Simulation summary

formula, space group, method, result
Cd3TeSe2, Fdd2, r²SCAN+rVV10, total magnetic moment per atom 0.0 μB per atom
boron sillenite (Bi12BO20), -, r2SCAN, calculated density 9.31 g cm⁻³; energy relative to competing phases 42 meV per atom; cohesive energy 4.08 eV/atom; total density of states (TDOS) at EF 0.30 per eV per atom